compound & method & remark & result \\
\hline
gas-phase abstraction reaction of O atoms with SiH2I2 to give SiHI2 and OH & CCSD(T)//ωB97X-D3(BJ) & - & enthalpy of reaction at 298 K -59.2 kJ mol⁻¹ \\
abstraction by NH2 in the gas phase, Al(CH3CH(CH3)O)(CH3)2 + NH2 → Al(CH3C(CH3)O)(CH3)2 + NH3 & PW6B95-D3(BJ)//ωB97X-D3(BJ) & - & enthalpy of reaction at 298 K -68.4 kJ mol⁻¹ \\
bimolecular gas-phase insertion step GeH2 + In(CH3)3 → In(GeH2CH3)(CH3)2 & r2SCAN-D4//ωB97X-D3(BJ) & - & enthalpy of reaction at 298 K -227.0 kJ mol⁻¹ \\
SiHCl3 + GeH4 → SiH2Cl2 + GeH3Cl (gas-phase ligand exchange) & CCSD(T)//ωB97X-D3(BJ) & not checked against measurements & enthalpy of reaction at 298 K 29.1 kJ mol⁻¹ \\
gas-phase ligand exchange RhCl3 + Si(CH3)3(N(CH3)2) → Rh(N(CH3)2)Cl2 + SiCl(CH3)3 & ωB97M-V//ωB97X-D3(BJ) & not checked against measurements; a ground state's spin is unsure & enthalpy of reaction at 298 K -100.7 kJ mol⁻¹; Gibbs free energy of the products relative to the reactants at 100 °C and 1 bar -105.9 kJ mol⁻¹; Gibbs free energy of the products relative to the reactants at 200 °C and 1 bar -107.3 kJ mol⁻¹; Gibbs free energy of the products relative to the reactants at 300 °C and 1 bar -108.7 kJ mol⁻¹; Gibbs free energy of the products relative to the reactants at 400 °C and 1 bar -110.2 kJ mol⁻¹ \\
RhCl3 + SiH(CH3)3 → RhHCl2 + SiCl(CH3)3 (gas-phase ligand exchange) & PW6B95-D3(BJ)//ωB97X-D3(BJ) & not checked against measurements; a ground state's spin is unsure & enthalpy of reaction at 298 K -129.8 kJ mol⁻¹ \\
gas-phase ligand exchange SiH2I2 + Al(N(CH3)2)3 → SiH2IN(CH3)2 + Al(N(CH3)2)2I & PBE0-D3(BJ)//ωB97X-D3(BJ) & not checked against measurements & enthalpy of reaction at 298 K -64.5 kJ mol⁻¹ \\
the gas-phase protolysis SiHCl2OCH3 + CH3OH → SiCl2(OCH3)2 + H2 & ωB97M-V//ωB97X-D3(BJ) & - & enthalpy of reaction at 298 K -107.1 kJ mol⁻¹; Gibbs free energy of the products relative to the reactants at 100 °C and 1 bar -86.9 kJ mol⁻¹; Gibbs free energy of the products relative to the reactants at 200 °C and 1 bar -81.4 kJ mol⁻¹; Gibbs free energy of the products relative to the reactants at 300 °C and 1 bar -76.2 kJ mol⁻¹; Gibbs free energy of the products relative to the reactants at 400 °C and 1 bar -71.1 kJ mol⁻¹ \\
the gas-phase abstraction Ta(CH3)3Cl2 + O → Ta(CH2)(CH3)2Cl2 + OH & r2SCAN-D4//ωB97X-D3(BJ) & the same calculation in ωB97M-V missed its lab check on transition metals' reaction enthalpies & enthalpy of reaction at 298 K -47.6 kJ mol⁻¹ \\
gas-phase oxidative addition Rh(EtCp) + SiHCl3 → RhH(SiCl3)(EtCp) & PW6B95-D3(BJ)//ωB97X-D3(BJ) & the same calculation in ωB97M-V missed its lab check on transition metals' reaction enthalpies; an atom bridges the metal and another atom in the product & enthalpy of reaction at 298 K -218.8 kJ mol⁻¹ \\
Ru(CH2CHCHCH2)(CO)2 + H2O → RuH(CH2CHCHCH2)(OH)(CO)2 (gas phase, oxidative addition) & r2SCAN-D4//ωB97X-D3(BJ) & the same calculation in ωB97M-V missed its lab check on transition metals' reaction enthalpies; a species has a lower, rearranged form & enthalpy of reaction at 298 K -1.2 kJ mol⁻¹ \\
the gas-phase protolysis TaH(CH3)2Cl2 + H2 → TaH2(CH3)Cl2 + CH4 & ωB97M-V//ωB97X-D3(BJ) & this method missed its lab check on transition metals' reaction enthalpies & enthalpy of reaction at 298 K -9.3 kJ mol⁻¹; Gibbs free energy of the products relative to the reactants at 100 °C and 1 bar -16.0 kJ mol⁻¹; Gibbs free energy of the products relative to the reactants at 200 °C and 1 bar -17.3 kJ mol⁻¹; Gibbs free energy of the products relative to the reactants at 300 °C and 1 bar -18.2 kJ mol⁻¹; Gibbs free energy of the products relative to the reactants at 400 °C and 1 bar -18.8 kJ mol⁻¹ \\
the gas-phase ligand exchange Si(CH2CH3)2(CH3)2 + Zn(C2H5)2 → Si(CH2CH3)3(CH3) + Zn(C2H5)(CH3) & r2SCAN-D4//ωB97X-D3(BJ) & not checked against measurements & enthalpy of reaction at 298 K -8.1 kJ mol⁻¹ \\
the gas-phase ligand exchange TaF5 + In(CH3)3 → Ta(CH3)F4 + In(CH3)2F & PW6B95-D3(BJ)//ωB97X-D3(BJ) & not checked against measurements & enthalpy of reaction at 298 K 40.9 kJ mol⁻¹ \\
the gas-phase ligand exchange Ni(CH2CHCH2)Cp + BCl3 → NiCpCl + BCl2CH2CHCH2 & r2SCAN-D4//ωB97X-D3(BJ) & not checked against measurements & enthalpy of reaction at 298 K 28.5 kJ mol⁻¹ \\
gas-phase protolysis Pt(CH3)3Cp + CH3C(O)OH → Pt(CH3C(O)O)(CH3)2Cp + CH4 & PW6B95-D3(BJ)//ωB97X-D3(BJ) & the same calculation in ωB97M-V missed its lab check on transition metals' reaction enthalpies & enthalpy of reaction at 298 K -22.4 kJ mol⁻¹ \\